Calculations on a substitutional Ru atom adjacent to a lattice vacancy in niobium metal (in the lowest form on its migration path) with RPBE (remark: the same calculation in PBEsol missed its lab check) yield an algebraically smallest eigenvalue of Pij, the elastic dipole tensor (positive if the crystal expands) of -13.8 eV, an intermediate eigenvalue of the elastic dipole tensor (positive for lattice expansion) of -13.8 eV and an elastic dipole tensor, max. principal value (> 0 for expansion) of -12.9 eV.